Calculated properties

When orthorhombic LuAcS$_{3}$ in Pnma, #62 is calculated with an optimally tuned hybrid (PBE-based), the tuned share of exact exchange at short range is 32.5 % and the spread of the Wannier function that it's tuned on is 2.33 Å². We ran r2SCAN meta-GGA on monoclinic Co$_{2}$GeSi in P2$_{1}$, #4 and found that its volume is 11 Å³ per atom. We ran r2SCAN+rVV10 on tetragonal zirconium(IV) chloride (ZrCl$_{4}$) in I4$_{1}$/amd, #141 and found that its static dielectric constant is 16. When Ba2ZrTiO6 in Fm-3m is calculated with DFT (PBEsol), the electronic permittivity is 5.67, the lowest optical vibration at Γ is 110 cm⁻¹, the highest vibration at Γ, with the longitudinal shift is 778 cm⁻¹ and the mean frequency of the polar vibrations is 126 cm⁻¹. We ran r2SCAN+rVV10 on monoclinic antimony sulfide (Sb$_{2}$S$_{3}$) in P2$_{1}$/m, #11 and found that its density is 4.51 g/cm³, its energy above competing phases is 21 meV/atom and its cohesive energy is 3.26 eV/atom. In the lab, Sb2S3 (Pnma) shows a density of 4.562 g/cm³ and a cohesive energy of 3.12 eV per atom (heats of formation). When BeGeF4 in P21 is calculated with r2SCAN meta-GGA (remark: without LO-TO splitting), the highest zone-center phonon frequency is 883 cm⁻¹. When orthorhombic TlBeF$_{3}$ in Cmc2$_{1}$, #36 is calculated with r2SCAN meta-GGA, the formation energy is -2.9 eV per atom. We ran r2SCAN+rVV10 on tetragonal Cs$_{2}$Ba$_{2}$AsP in P4mm, #99 and found that its formation energy is -0.9 eV per atom.